Computed values

Formula	Space group	Functional	Nearest-neighbour bond length d(Co–Ge) [Å]	Nearest-neighbour bond length d(Cu–Ge) [Å]	Nearest-neighbour bond length d(La–Ge) [Å]
lanthanum cobalt copper germanide LaCoCuGe2	I-4m2	r2SCAN meta-GGA	2.44	2.44	3.24